DFT results

[r²SCAN with half a core hole] In-Ga-Zn oxide (amorphous, 2:1:2 metal atomic ratio), O atom (neighbours In at 2.08 Å (which has 5 O), In at 2.11 Å (5 O), In at 2.11 Å (6 O)), non-defective cell, melt-quench realization 2, spectrum broadened by 1 eV, photon energies calibrated using the experimental ZnO peak (remark: such values missed their lab check; a learned potential made the glass): oxygen K-edge XAS onset (0.25 Mb cross-section threshold) = 531.13 eV, intensity-weighted mean energy of the O K-edge absorption (528–548 eV) = 538.38 eV, 1st peak energy in O K-XANES (of 3 peaks) = 533.1 eV, O K-edge absorption peak energy (2nd of 3 peaks) = 537.1 eV, O K-edge absorption peak energy (3rd of 3 peaks) = 539.9 eV
[optB88-vdW//rev-vdW-DF2] CHNH(ads) → HCN(ads) + H(ads) on CoSi2(110) with mixed Co/Si termination (remark: the same calculation in rev-vdW-DF2 missed its lab check): barrier height from the adsorbed reactant to the transition state = 1.38 eV
[PBEsol] an NbOI2-type monolayer of NbOCl2, at -2% strain along the halogen-bridged axis with the other axis held, uniform polarization reversal at fixed lattice (remark: not checked against measurements): switching barrier = 21.57 meV per 8-atom cell
[r²SCAN+rVV10] ZrO2 in the tetragonal P42/nmc structure with Y replacing 6.25% of the cations, charge-balanced by vacancies on 1.56% of the O sites, epitaxially strained to the (001) plane of the polar phase at +1% biaxial strain, in its own lowest-energy orientation, single Zr30Y2O63 SQS: average Z*_Born(Y) = 3.99 e, average Z*_Born(Zr) = 5.37 e, average Z*_Born(O) = -2.68 e
[ωB97X-D3(BJ)] gaseous GaMe2(NEt2)⁺, doublet, cation of: (diethylamido)dimethylgallium: Ga Hirshfeld charge = 0.60 e, Hirshfeld charge q(CH3) of each methyl ligand = -0.05 e, Hirshfeld charge on the NEt2 ligand = 0.51 e, Ga Hirshfeld spin population = 0.02, Hirshfeld fragment spin population per methyl ligand = 0.01, integrated Hirshfeld spin density on the diethylamido ligand = 0.95
[HSE06] rutile tin(IV) oxide, vacancy-H pair (V_{Sn}–H_{i}), charge -2, spin 1/2, about C1 symmetry, nucleus: Sn with 6 O at 2.06 to 2.08 Å, 3.58 Å from the atom with the most spin (remark: the isotropic part lacks core polarization): smallest-magnitude principal value of the ¹¹⁹Sn hyperfine tensor = 19.1 MHz, A(¹¹⁹Sn) principal value (middle in magnitude) = 21.0 MHz, tin-119 hyperfine tensor eigenvalue with the largest absolute value = 22.1 MHz
[ωB97M-V//r²SCAN+rVV10] GaF3(01-12) at its sixfold site, reaction Ga(CH3)2* + F* + Al(CH3)3(g) → Ga(CH3)3* + AlF(CH3)2(g) at a top Ga atom (originally bonded to 6 F), 2.01 nm² cell (remark: not checked against measurements; a state may be metastable): ligand uptake energy (negative = exothermic) = -0.36 eV
[optB88-vdW//rev-vdW-DF2] the reaction Ni(dmap)2* → Ni(CH3N(CH3)CHCH(CH3)O)(dmap)* + H* on Ni/Si-terminated NiSi(111), dmap: 1-dimethylamino-2-propoxide (remark: this method puts whole depositions too far uphill): ΔE of reaction with adsorbates at infinite separation = -1.74 eV
[HSE06 (partly with r²SCAN force constants) + T-matrix and Boltzmann transport] aluminium arsenide (AlAs), Al-site vanadium, charge q = 0, 2S = 2, n_def = 1×10²⁰ cm⁻³ (remark: the same calculation in r2SCAN missed its lab check; leaves out scattering by the defect's spin or reorientation): avg. phonon-defect relaxation rate 1/τ_def (f = 0.5 THz) = 0.014 ns⁻¹, avg. phonon-defect relaxation rate 1/τ_def (f = 1 THz) = 0.25 ns⁻¹, avg. phonon-defect relaxation rate 1/τ_def (f = 1.5 THz) = 1.5 ns⁻¹, avg. phonon-defect relaxation rate 1/τ_def (f = 2 THz) = 8.4 ns⁻¹, avg. phonon-defect relaxation rate 1/τ_def (f = 3 THz) = 44 ns⁻¹, avg. phonon-defect relaxation rate 1/τ_def (f = 4 THz) = 27 ns⁻¹
[r2SCAN] cubic iridium (Ir) (Fm-3m), free-standing (111) nanofilm (thickness 0.67 nm), 3 atomic planes, ordered array of 7.8 N adatoms per nm² on the upper surface, at 300 K, current flow in the [1-21] direction (remark: not checked against measurements; the adsorbed layer is unstable against desorbing as molecules): conductance per unit width in the ballistic limit = 11.4 G₀/nm, specific ballistic conductance Gb/A = 1.33 ×10¹⁵ S/m², area-normalized ballistic conductance relative to bulk = 0.669, conductivity ratio σ/σ_bulk assuming equal, constant relaxation times = 0.443, ballistic conductance ratio G/G_clean (same crystallographic direction) = 0.650
[r²SCAN on HSE06 geometries] beta-trisilicon tetranitride (P63/m), Si-site Al (Al_{Si}), charge 0, spin 1/2, about Cs symmetry, nucleus: Si with 4 N at 1.72 to 1.77 Å, 1.77 Å from the atom with the most spin, mean of 2 alike: spin density integrated over the atom's Voronoi cell = -0.002 electrons
[binary-encounter-Bethe (BEB) theory on Hartree-Fock orbitals with an ωB97M-V threshold] gaseous TaFCl2, name: dichlorofluorotantalum (remark: not checked against measurements; Hartree-Fock's electronic state may differ from DFT's; a ground state's spin is unsure; spin-contaminated): electron-impact TICS at 8 eV = 0.00239 Å², electron-impact TICS at 10 eV = 0.445 Å², electron-impact TICS at 12 eV = 0.860 Å², electron-impact TICS at 15 eV = 1.83 Å², electron-impact TICS at 20 eV = 4.40 Å², electron-impact TICS at 30 eV = 7.89 Å²
[PBEsol on r²SCAN+rVV10 geometries] polar o-phase (Pca21) ZrO2 (111) film with 5 layers of metal ions and vacuum on both sides, polar along c, each face carrying 4 H2O per 46 Å² cell, with 1 H⁺ fewer on the positive face and 1 more on the negative face (remark: not checked against measurements; some molecules are loosely bound and turn easily; sensitive to the arrangement of H): vacuum level offset ΔE_vac (positive polar face minus negative polar face) = 0.81 eV
[rev-vdW-DF2 on r²SCAN+rVV10 geometries] fluorosilicate glass (SiOF) with 7 atomic percent fluorine (model composition Si36F8O68), reaction Si-O + NH3 → Si-NH2 + H-O of one molecule with one Si-O bond, one reaction site chosen for its low-lying saddle point, scissile bond 1.61 Å, target Si with a first shell of 1 F and 3 O, leaving O shared by 2 Si at an angle of 135° (remark: the same calculation in r2SCAN+rVV10 missed its lab check on reaction energies; the glass is a bond-switching model): reaction energy relative to the gas-phase molecule and the pristine glass (negative = exothermic) = 0.18 eV
[detailed balance with unit sticking on optB88-vdW//rev-vdW-DF2] C2H6(ads) on Ru(10-11) (remark: the same calculation in rev-vdW-DF2 missed its lab check on binding energies): base-10 logarithm of the desorption rate constant in s⁻¹ at 200 °C = 10.6, base-10 logarithm of the desorption rate constant in s⁻¹ at 300 °C = 11.2, base-10 logarithm of the desorption rate constant in s⁻¹ at 400 °C = 11.6
[LAK on r²SCAN geometries] In-Ga-Zn oxide (amorphous, 3:1:2 metal atomic ratio), O atom (bonded to 1 In and 3 Zn; 2.90 Å from the defect) at interstitial H (charge -1; as H on metal; nearest metals In at 1.8 Å, Ga at 2.2 Å, Zn at 2.3 Å, In at 3.1 Å and In at 3.3 Å) (remark: such values missed their lab check; a learned potential made the glass; usually not the lowest form at this charge): ¹⁷O NMR quadrupolar coupling parameter C_Q = -2.59 MHz
[LAK ΔSCF on r²SCAN geometries] amorphous InGaZnO4, In atom (with a share of the trapped electrons; neighbours O at 2.14, 2.20, 2.30 and 2.36 Å; nearest metal In at 2.93 Å; 2.85 Å from the defect) at interstitial H (charge -1; as a hydroxyl; nearest metals Ga at 2.5 Å, In at 2.7 Å, In at 2.9 Å, In at 2.9 Å and Zn at 3.0 Å) (remark: not checked against measurements; a learned potential made the glass; it may ionize in a larger cell; metals trap two of the electrons, and in HSE06 such forms are almost never as stable as charge +1; includes a lasting rearrangement of the glass; without the cell's charged background, about 0.2 eV higher per unit of positive charge): ΔBE(In 3d) relative to the In mean in the defect-free film = -0.70 eV
[ωB97M-V//ωB97X-D3(BJ)] gaseous Au(N2), name: (dinitrogen)gold: Au(6s) character of the hole left by vertical ionisation = 95 %, rms radius of the hole orbital for vertical ionization = 1.7 Å
[r²SCAN-D4//ωB97X-D3(BJ)] ClF⁺ formation from gas-phase ClOF (e⁻ + ClOF → ClF⁺ + O + 2e⁻) (remark: not checked against measurements): minimum energy thermochemically required for the reaction at 0 K = 14.44 eV
[PBEsol ΔSCF on r²SCAN+rVV10 geometries] Si(100)-p(2×2) (clean, buckled dimers), C atom (in C2H5; bonded to 3 H and C) of reacted AlEt3 (split into C4H10Al (on Si) and C2H5 (on Si)), coverage = 0.85/nm2 (remark: its lab check passed, but had no case like this; other products may be lower): C 1s XPS binding energy referred to the vacuum level of the surface before adsorption and calibrated to a single measured peak = 289.51 eV
[B2GP-PLYP-D3(BJ)//ωB97X-D3(BJ)] the gas-phase dissociative electron attachment e⁻ + TaF5(PH3) → TaF4(PH3) + F⁻ (remark: not checked against measurements): minimum energy thermochemically required for the reaction at 0 K = 2.87 eV
[B2GP-PLYP-D3(BJ)//ωB97X-D3(BJ)] gas-phase dissociative electron attachment e⁻ + YH(vinyl)2 → Y(vinyl)2 + H⁻ (remark: not checked against measurements): minimum energy thermochemically required for the reaction at 0 K = 2.51 eV
[HSE06 on r²SCAN geometries] amorphous Ga2O3, O atom (bonded to 3 Ga; 3.69 Å from the defect) (the lower in coupling of 2 such) at interstitial H (charge -1; as H on metal; nearest metals Ga at 1.5 Å, Ga at 2.9 Å, Ga at 2.9 Å, Ga at 3.0 Å and Ga at 3.3 Å) (remark: such values missed their lab check; a learned potential made the glass; usually not the lowest form at this charge): ¹⁷O NMR quadrupolar coupling parameter C_Q = 5.23 MHz
[HSE06 on r²SCAN+rVV10 geometries] Ce-substituted Pca2₁ Hf0.5Zr0.5O2, 12.5% of cation sites, (111) film, εxx = εyy = 0%, single SQS cell (Hf14Zr14Ce4O64) (remark: not checked against measurements): calculated Eg (counting any defect levels) = 3.86 eV